CsCuF3 [I4/mcm] was studied in r2SCAN+U, where its nearest-neighbour bond length d(Cu–F) equals 1.86 Å and its nearest-neighbour bond length d(Cs–F) equals 3.03 Å.
LiInTeSe [I212121] was studied in r2SCAN+rVV10, where its nearest-neighbour bond length d(Li–Se) equals 2.55 Å, its nearest-neighbour bond length d(In–Se) equals 2.62 Å and its nearest-neighbour bond length d(Li–Te) equals 2.74 Å.
Within r2SCAN, the Sr-Cu-In compound Sr2CuIn7 [P-4m2] is found to have a nearest-neighbour bond length d(Cu–In) of 2.81 Å, a nearest-neighbour In–In distance of 2.81 Å and a nearest-neighbour bond length d(Sr–In) of 3.59 Å.
La6P3Se2S [C2/m] was studied in r2SCAN+rVV10, where its nearest-neighbour bond length d(La–P) equals 2.95 Å, its nearest-neighbour bond length d(La–S) equals 3.04 Å and its nearest-neighbour bond length d(La–Se) equals 3.08 Å.